## threefold-coordinated Si atom with three O neighbors and a dangling bond in the vicinity of the nitrided-SiO₂/Si(110) interface, 6.1 Å into the amorphous SiO2 from interface 1
HISS results
remark: one site in one model; the same calculation in HSE06 missed its lab check
ε(+1/0) − E_VBM, Si: 0.59 eV